Cs₄LaAc₃S₈ in #166 | r²SCAN+rVV10 | gap slope with pressure -39.0 meV/GPa | calculated gap slope with log volume 1.53 eV | hydrostatic bulk modulus 39.2 GPa
SrZn₂P₂ in #164 | r²SCAN | gap slope with pressure -14.2 meV/GPa | calculated gap slope with log volume 1.00 eV | calculated least direct gap slope with log volume -2.58 eV | hydrostatic bulk modulus 70.2 GPa
C₁₈H₈CuF₄N₂O₄ in #2 | r²SCAN+rVV10 | gap slope with pressure 0.8 meV/GPa | calculated gap slope with log volume -0.01 eV | calculated least direct gap slope with log volume 0.01 eV | hydrostatic bulk modulus 15.1 GPa
C₁₂H₁₁CuIN₃O in #2 | r²SCAN+rVV10 | gap slope with pressure -113 meV/GPa | calculated gap slope with log volume 1.14 eV | calculated least direct gap slope with log volume 1.12 eV | hydrostatic bulk modulus 10.1 GPa
Ba2In2O5 in Pmm2 | r²SCAN | gap slope with pressure -7.6 meV/GPa | calculated gap slope with log volume 0.82 eV | calculated least direct gap slope with log volume -4.05 eV | hydrostatic bulk modulus 107 GPa
chalcopyrite lithium selenoindate | r²SCAN+rVV10 | gap slope with pressure 58.5 meV/GPa | calculated gap slope with log volume -2.09 eV | calculated least direct gap slope with log volume -2.09 eV | hydrostatic bulk modulus 35.7 GPa
Ba₂Mg₂As₃ in #12 | r²SCAN+rVV10 | gap slope with pressure -7.9 meV/GPa | calculated gap slope with log volume 0.37 eV | calculated least direct gap slope with log volume 0.13 eV | hydrostatic bulk modulus 46.5 GPa
Na₂ZnB₆O₁₁ in #15 | r²SCAN | gap slope with pressure 37.3 meV/GPa | calculated gap slope with log volume -2.20 eV | calculated least direct gap slope with log volume -2.89 eV | hydrostatic bulk modulus 58.9 GPa
MgTaNbO6 in P21212 | r²SCAN | gap slope with pressure 9.5 meV/GPa | calculated gap slope with log volume -1.45 eV | calculated least direct gap slope with log volume -1.45 eV | hydrostatic bulk modulus 152 GPa
Bi₂(SeO₄)(TeO₃)₂ in #15 | r²SCAN | gap slope with pressure -49.0 meV/GPa | calculated gap slope with log volume 1.68 eV | calculated least direct gap slope with log volume 1.93 eV | hydrostatic bulk modulus 34.3 GPa
Sr3AsN in Pnma | r²SCAN+rVV10 | gap slope with pressure -39.1 meV/GPa | calculated gap slope with log volume 2.05 eV | calculated least direct gap slope with log volume 2.05 eV | hydrostatic bulk modulus 52.5 GPa
alpha-Si3N4 in P31c | r²SCAN | gap slope with pressure 8.8 meV/GPa | calculated gap slope with log volume -2.10 eV | calculated least direct gap slope with log volume -2.07 eV | hydrostatic bulk modulus 240 GPa; vs measured: bulk modulus = 228.5 GPa (α)
CaAgTi(PO₄)₃ in #161 | r²SCAN | gap slope with pressure 12.7 meV/GPa | calculated gap slope with log volume -1.41 eV | calculated least direct gap slope with log volume -1.41 eV | log moment slope with log volume -0.24 | hydrostatic bulk modulus 112 GPa
SrYCuSeS₂ in #63 | r²SCAN | gap slope with pressure 0.2 meV/GPa | calculated gap slope with log volume -0.01 eV | calculated least direct gap slope with log volume -0.57 eV | hydrostatic bulk modulus 51.4 GPa
Li₃Gd(BO₃)₂ in #14 | r²SCAN | gap slope with pressure 46.8 meV/GPa | calculated gap slope with log volume -3.96 eV | calculated least direct gap slope with log volume -3.96 eV | log moment slope with log volume 0.01 | hydrostatic bulk modulus 84.6 GPa
Rb6InP3S14 in C2/c | r²SCAN+rVV10 | gap slope with pressure 4.7 meV/GPa | calculated gap slope with log volume -0.09 eV | calculated least direct gap slope with log volume -0.11 eV | hydrostatic bulk modulus 18.6 GPa